First-principles data

| Formula | Symmetry | System | Functional | Remark | Surface energy [J/m²] | expt. |
|---|---|---|---|---|---|---|
| cubic Cu | Fm3̄m, no. 225 | (001) facet, d_slab = 8.9 Å | PBEsol | - | 1.8 | Cu (Fm-3m): mean surface energy 1.65 J/m² (solid-vapor) |
| tetragonal IrNiCuAl₃ | P4mm, no. 99 | (110) facet, d_slab = 4.2 Å | MACE-MPA-0 (machine-learned potential) | - | 1.5 | - |
| Ru2IrAg | Pmmm | (110) surface, 8.9 Å film | PBE | - | 1.8 | - |
| rhombohedral CdSnTe₃ | R3m, no. 160 | (112̄0) facet, d_slab = 8.9 Å | MACE-MPA-0 (machine-learned potential) | - | 0.0 | - |
| WCuAl4 | Cmme | (110) surface, 6.7 Å film | PBEsol | - | 1.6 | - |
| phenacite-type Ge₃N₄ | - | (0001) facet, d_slab = 4.7 Å | PBE | - | 2.0 | - |
| pyrite-type NiP₂ | - | (001) facet, d_slab = 8.1 Å | r²SCAN | doubtful: it includes the strain energy of another functional's geometry | 1.2 | - |
| marcasite FeS₂ | Pnnm, no. 58 | (010) facet, d_slab = 13.5 Å | PBE | doubtful | 1.2 | - |
| tetragonal SrNi₂Ge₂ | I4/mmm, no. 139 | (100) facet, d_slab = 8.4 Å | PBE | - | 1.0 | - |
| B2 CoAl | Pm3̄m, no. 221 | (110) facet, d_slab = 10.0 Å | vdW-DF-cx | doubtful: it includes the strain energy of another functional's geometry | 2.6 | - |
| TiV4Si3 | I4/mcm | (101) surface, 4.2 Å film | PET-OMAD-S (machine-learned potential) | - | 2.3 | - |
| tetragonal ScInN₂ | I4₁/amd, no. 141 | (001) facet, d_slab = 4.5 Å | PBEsol | - | 1.1 | - |
| orthorhombic In₂SeS | Pmn2₁, no. 31 | (100) facet, d_slab = 8.1 Å | RPBE | doubtful: it includes the strain energy of another functional's geometry | -0.1 | - |
| Ga2AlAs3 | P3m1 | (11-20) surface, 8.0 Å film | LDA | doubtful: it includes the strain energy of another functional's geometry | 0.8 | - |
| baddeleyite-type TiO₂ | - | (010) facet, d_slab = 7.3 Å | PBE | doubtful: it includes the strain energy of another functional's geometry | 1.6 | TiO2 (rutile, P42/mnm): mean surface energy 2.2 J/m² (calorimetry) |
| trigonal Rh₃Si₂ | P3̄m1, no. 164 | (0001) facet, d_slab = 10.1 Å | PBEsol | - | 1.9 | - |